| crystal | case | functional | remark | result |
|---|---|---|---|---|
| Si(100) 2×1 with both atoms of every dimer bearing one H | etch step (*Si)2(*SiH)SiH + HBr(g) → (*Si)2(*SiH)SiBr + H2(g) (HBr replacing H), 1.18 nm² cell | ωB97M-V//r2SCAN+rVV10 | not checked against measurements | adsorption energy of the unreacted molecule (negative = exothermic) -0.18 eV; overall reaction energy, separated reactants to separated products -0.88 eV; energy of the adsorbed product state with respect to the separated reactants -0.93 eV; ΔE_des of the gaseous product 0.06 eV |
| hydroxylated α-Al2O3(0001) with 15.3 bridging OH/nm² | reaction O-H* + SiH2I2 → O-SiH2I* + HI (first ligand exchange), 1.37 nm² cell | HSE06-D3(BJ)//r2SCAN+rVV10 | not checked against measurements | precursor-state adsorption energy before reaction (negative = bound) -1.02 eV; reaction energy ΔE, separated reactants → separated products -0.44 eV; reaction energy ΔE, separated reactants → separated products, at the most favorable site found -0.69 eV |
| hydroxylated monoclinic HfO2(-111), with 2.3 terminal OH and 2.3 bridging OH per nm² | reaction O-H* + TiCl4 → O-TiCl3* + HCl (first ligand exchange), 1.31 nm² cell | HSE06-D3(BJ)//r2SCAN+rVV10 | not checked against measurements | precursor-state adsorption energy before reaction (negative = bound) -2.11 eV; reaction energy ΔE, separated reactants → separated products -2.09 eV; pre-desorption reaction energy, from separated reactants to adsorbed products -2.48 eV; energy of desorption of the gaseous product 0.40 eV |
| OH-covered wurtzite ZnO(0001) with 5.6 bridging OH groups per nm² | reaction O-H* + SiMe3(NMe2) → O-SiMe3* + HNMe2 (first ligand exchange), 1.08 nm² cell | rev-vdW-DF2//r2SCAN+rVV10 | not checked against measurements; a more strongly bound state lies off this path; the polar slab has an unscreened field | precursor-state adsorption energy before reaction (negative = bound) -0.63 eV |
| AlF3 in the amorphous phase | ligand transfer F* + SiCl4 → Cl* + SiFCl3, which hands Cl to a top Al atom (originally bonded to 5 F), 1.39 nm² cell | ωB97M-V//r2SCAN+rVV10 | not checked against measurements; one site of one small amorphous model | adsorption energy of the unreacted molecule (negative = exothermic) -0.71 eV; overall reaction energy, separated reactants to separated products -0.23 eV; energy of the adsorbed product state with respect to the separated reactants -0.67 eV; ΔE_des of the gaseous product 0.45 eV |
| amorphous SiO2 with 4.1 F per nm² | etch step (*O)SiF3 + CH3F(g) → *OCH3 + SiF4(g) (CH3F breaking the last Si-O back bond; once the site has reacted with 1 HF), at the Si that starts bonded to F at 1.56, F at 1.57, F at 1.57 and O at 1.61 Å, whose 1.61 Å bond breaks, 1.45 nm² cell | HSE06-D3(BJ)//r2SCAN+rVV10 | not checked against measurements; one patch of a glass that a learned potential made; one site of one small amorphous model; the surface is metastable, as it has a lower form | adsorption energy of the pre-reaction complex (negative if exothermic) -0.12 eV; overall reaction energy (isolated reactants to isolated products) -0.02 eV; reaction energy ΔE at the most favourable site found (isolated reactants to isolated products) -0.28 eV; energy change on forming the adsorbed products from the separated reactants -0.39 eV |
| adsorbate-free Cu(111) | reaction HfCl4 → HfCl3* + Cl* (dissociative adsorption), 0.88 nm² cell | RPBE//r2SCAN+rVV10 | not checked against measurements | precursor-state adsorption energy before reaction (negative = bound) 0.86 eV; ΔE_rxn from the separated reactants to the product 0.72 eV; E(product, best site found) − E(separated reactants) 0.67 eV |
| β-Si3N4(0001) with 6.0 NH2 and 6.0 NH per nm² | reaction N-TaCl4* + NH3 → N-TaCl3(NH2)* + HCl (co-reactant's ligand exchange; following N-H* + TaCl5 → N-TaCl4* + HCl; the grafted Ta is bonded to one N of the surface; one surface proton has also moved), 1.50 nm² cell | ωB97M-V//r2SCAN+rVV10 | not checked against measurements | precursor-state adsorption energy before reaction (negative = bound) -0.94 eV; reaction energy ΔE, separated reactants → separated products, at the most favorable site found 0.85 eV |
| H/Ge(001)-(2×1), H-covered everywhere but the reaction site | reaction PH3(g) → PH2* + H* (dissociative adsorption; PH2 goes to the Ge atom and H to the Sn atom) at the two atoms of one dimer (bare Ge and bare Sn), 2.56 nm² cell | rev-vdW-DF2//r2SCAN+rVV10 | not checked against measurements | precursor-state adsorption energy before reaction (negative = bound) -0.85 eV; ΔE_rxn from the separated reactants to the product -0.97 eV |
| Ge(110) with H termination away from the reaction site | reaction SiH2Cl2(g) → SiHCl2* + H* (dissociative adsorption) at two bonded surface atoms (bare Ge and bare Ge), 1.36 nm² cell | HSE06-D3(BJ)//r2SCAN+rVV10 | not checked against measurements | precursor-state adsorption energy before reaction (negative = bound) -0.55 eV; ΔE_rxn from the separated reactants to the product -1.92 eV |
| H/Si(001)-(2×1) | reaction GeH4(g) + H* → GeH3* + H2(g) (exchange with a surface group; the molecule's Ge atom gives one of its own H atoms to the leaving group, and takes the surface's) at a surface Ge atom next to Si, 2.36 nm² cell | HSE06-D3(BJ)//r2SCAN+rVV10 | not checked against measurements | precursor-state adsorption energy before reaction (negative = bound) -0.30 eV; reaction energy ΔE, separated reactants → separated products -0.53 eV; pre-desorption reaction energy, from separated reactants to adsorbed products -0.57 eV; energy of desorption of the gaseous product 0.04 eV |
| bare (101) surface of anatase TiO2 | reaction Hf(NMe2)4 → Hf(NMe2)3* + NMe2* (dissociative adsorption), 1.16 nm² cell | r2SCAN+rVV10 | not checked against measurements | precursor-state adsorption energy before reaction (negative = bound) -3.65 eV; ΔE_rxn from the separated reactants to the product -2.97 eV; E(product, best site found) − E(separated reactants) -3.58 eV |
| clean Si(001)-(2×1) with one Sn atom in the nearest equivalent top-layer site not bonded to the reaction site | reaction SiH2Cl2(g) → SiHCl2* + H* (dissociative adsorption) at the two atoms of one dimer (bare Si and bare Si), 2.36 nm² cell | RPBE//r2SCAN+rVV10 | not checked against measurements | precursor-state adsorption energy before reaction (negative = bound) 0.17 eV; ΔE_rxn from the separated reactants to the product -1.59 eV |
| hydroxylated monoclinic ZrO2(-111) with 4.5×10¹⁴ cm⁻² bridging OH groups | reaction O-H* + SiCl4 → O-SiCl3* + HCl (first ligand exchange), 1.33 nm² cell | HSE06-D3(BJ)//r2SCAN+rVV10 | not checked against measurements | precursor-state adsorption energy before reaction (negative = bound) -2.35 eV; reaction energy ΔE, separated reactants → separated products -1.39 eV; reaction energy ΔE, separated reactants → separated products, at the most favorable site found -1.45 eV |
| stepped 4H-SiC(000-1) surface with bilayer steps, H-terminated except at the reaction site | reaction SiCl4(g) → SiCl3* + Cl* (dissociative adsorption; SiCl3 goes to the C atom and Cl to the Si atom) at an atom of a step's edge and the lower terrace's nearest (bare Si and bare C), 2.62 nm² cell | RPBE//r2SCAN+rVV10 | not checked against measurements | precursor-state adsorption energy before reaction (negative = bound) 0.23 eV; ΔE_rxn from the separated reactants to the product 0.47 eV |
| clean GaAs(001)-c(4×4)β | reaction Ga(C2H5)3(g) → Ga(C2H5)2* + C2H5* (dissociative adsorption) at the two atoms of one dimer (bare As and bare As), the dimer is the middle one of its block, 1.28 nm² cell | HSE06-D3(BJ)//r2SCAN+rVV10 | not checked against measurements | precursor-state adsorption energy before reaction (negative = bound) -1.02 eV; ΔE_rxn from the separated reactants to the product -1.85 eV |
| clean Si(001)-(2×1) with one As atom in the nearest equivalent top-layer site not bonded to the reaction site | reaction GeH4(g) → GeH3* + H* (dissociative adsorption) at the two atoms of one dimer (bare Si and bare Si), 2.36 nm² cell | RPBE//r2SCAN+rVV10 | not checked against measurements | precursor-state adsorption energy before reaction (negative = bound) -0.01 eV; ΔE_rxn from the separated reactants to the product -1.85 eV |
| GaN(10-10) surface terminated by one NH2 per top-layer Ga and one H per top-layer N | reaction N-H* + SiMe3(NMe2) → N-SiMe3* + HNMe2 (first ligand exchange), 0.99 nm² cell | rev-vdW-DF2//r2SCAN+rVV10 | not checked against measurements | precursor-state adsorption energy before reaction (negative = bound) -0.51 eV; reaction energy ΔE, separated reactants → separated products -0.16 eV; pre-desorption reaction energy, from separated reactants to adsorbed products -0.53 eV; energy of desorption of the gaseous product 0.37 eV |
| bare amorphous InGaZnO4 | etch step CF3I(g) → CF3 (on 1 O) + I (on 2 Zn) (CF3I breaking its C-I bond), 1.16 nm² cell | r2SCAN+rVV10 | not checked against measurements; one patch of a glass that a learned potential made | adsorption energy of the pre-reaction complex (negative if exothermic) -1.06 eV; reaction energy ΔEr (product relative to isolated reactants) -3.02 eV |